Computed values

formula & space group & system & functional & remark & result \\
\hline
UIrGa5 & P4/mmm & neutral Ir vacancy, 28-atom cell & DFT (PBEsol) & doubtful: the cells may be in different spin or electronic states, so their differences needn't come from the stated change & density of states within about 0.4 eV of the Fermi level 0.798 states/eV per atom; net spin moment of the cell 0.253 μB \\
orthorhombic Ge2LaLi & Pnma & Al substitutional on Ge (4-fold site), site fraction 1/16 & HISS & - & density of states within about 0.4 eV of the Fermi level 0.208 states/eV per atom \\
monoclinic Cr5Se2Te6 & C2/m & Mn substitutional on Cr (next to 1 Cr, 1 Se and 5 Te), site fraction 1/10 & DFT (r2SCAN) & - & density of states within about 0.4 eV of the Fermi level 0.285 states/eV per atom; spin polarisation near the Fermi level 60.55 %; net spin moment of the cell 29.54 μB; largest spin moment on one atom 3.740 μB \\
rock-salt yttrium monosulfide & Fm-3m & Se substitutional on S, dopant: Se, 6.25% & DFT (r2SCAN) & - & density of states within about 0.4 eV of the Fermi level 0.455 states/eV per atom \\
Si11C & P-4m2 & neutral C interstitial, 48-atom cell & DFT (PBEsol) & - & density of states within about 0.4 eV of the Fermi level 0.142 states/eV per atom \\
Zr5C3N2 & R-3m & neutral Zr vacancy (site 2 of 3), 40-atom cell & OFR2 & - & density of states within about 0.4 eV of the Fermi level 0.174 states/eV per atom \\
Ge3Si7C2 & Cm & - & DFT (PBEsol) & - & density of states within about 0.4 eV of the Fermi level 0.086 states/eV per atom \\
trigonal Co7Ni4Ru & P3m1 & Ag substitutional on Ni (site 4 of 4), dopant: Ag, 25% & WC & - & density of states within about 0.4 eV of the Fermi level 1.057 states/eV per atom; spin polarisation near the Fermi level -45.47 %; net spin moment of the cell 12.82 μB; largest spin moment on one atom 1.754 μB \\
Mo2NbSSe5 & - & neutral Nb-on-Mo antisite (next to 6 Se) in a sheet, 27-atom simulation cell & DFT (PBEsol) & - & density of states within about 0.4 eV of the Fermi level 0.416 states/eV per atom \\
monoclinic Co2Fe9Mn3Ni & Cm & - & hybrid DFT (HSE06) & - & density of states within about 0.4 eV of the Fermi level 0.404 states/eV per atom; spin polarisation near the Fermi level -51.05 %; largest spin moment on one atom 3.433 μB \\
tetragonal Cu4ScY5 & P4/mmm & neutral vacancy on the Cu sublattice (site 1 of 2), 40-atom simulation cell & BEEF-vdW & - & density of states within about 0.4 eV of the Fermi level 1.069 states/eV per atom \\
MgTiPtPd & F-43m & neutral Pt-on-Mg antisite, 32-atom cell & DFT (PBEsol) & - & density of states within about 0.4 eV of the Fermi level 0.774 states/eV per atom \\
tetragonal Ge5La8Sb & I-4 & neutral Sb-on-Ge antisite (site 2 of 2), 28-atom simulation cell & DFT-LDA & - & density of states within about 0.4 eV of the Fermi level 0.648 states/eV per atom \\
monoclinic Mo5Nb5W2 & C2/m & vanadium substitutional on Nb (next to 6 Mo, 6 Nb and 2 W), site fraction 1/15 & HSEsol & - & density of states within about 0.4 eV of the Fermi level 0.489 states/eV per atom \\
Y2MnNi4P3 & P-4m2 & - & DFT (PBEsol) & - & density of states within about 0.4 eV of the Fermi level 0.626 states/eV per atom; spin polarisation near the Fermi level 7.05 %; largest spin moment on one atom 2.869 μB \\
hexagonal yttrium disilicide (YSi2) & P6/mmm & - & r2SCAN+D3(BJ) & - & density of states within about 0.4 eV of the Fermi level 0.510 states/eV per atom \\